Formula	Case	Functional	F-C distance at the transition state (a bond that the reaction breaks) [Å]	Lower bound on the transition state's imaginary frequency [cm-1]
clean Ag(111)	etch step CHF3(g) → CHF2 (on 1 Ag) + F (on 3 Ag) (CHF3 breaking its C-F bond), in-plane supercell area: 1.15 nm2	r2SCAN+rVV10	2.16	286